DFT results

| Formula | Space group | System | Theory | Proportion of the equilibrium crystal habit covered by {0001} faces [%] |
|---|---|---|---|---|
| CuTaW3S8 | P63/mmc | face: (0 0 1) | r2SCAN | 64 |
| LiHfW3S8 | P63/mmc | face: (0 0 1) | r2SCAN | 68 |
| Ni12Li2As7 | P-6, no. 174 | face: (0 0 1) | r2SCAN+rVV10 | 0.0 |
| Fe2Th2I | P63/mmc, no. 194 | face: (0 0 1) | r2SCAN | 57 |
| AlZn15 | P-6m2, no. 187 | face: (0 0 1) | r2SCAN+rVV10 | 37 |
| Al2PdO4H | P63/mmc, no. 194 | face: (0 0 1) | r2SCAN | 51 |